{"compound": "CuH10As4O16", "space_group": "P-1", "method": "r2SCAN+U+rVV10", "H–O nearest-neighbor distance [Å]": 0.98, "As–O nearest-neighbor distance [Å]": 1.66, "Cu–O nearest-neighbor distance [Å]": 1.93}
{"compound": "SrRh4B", "space_group": "P6/mmm", "method": "r²SCAN", "Rh–B nearest-neighbor distance [Å]": 2.14, "minimum Rh–Rh interatomic distance [Å]": 2.67, "Sr–Rh nearest-neighbor distance [Å]": 3.10}
{"compound": "Na₄CeY₃Se₈", "space_group": "R3̄m", "method": "r2SCAN+rVV10", "Y–Se nearest-neighbor distance [Å]": 2.87, "Ce–Se nearest-neighbor distance [Å]": 2.95, "Na–Se nearest-neighbor distance [Å]": 2.96}
{"compound": "Mg₂Ir₂Ga", "space_group": "Immm", "method": "r²SCAN", "Ir–Ga nearest-neighbor distance [Å]": 2.47, "Mg–Ir nearest-neighbor distance [Å]": 2.77}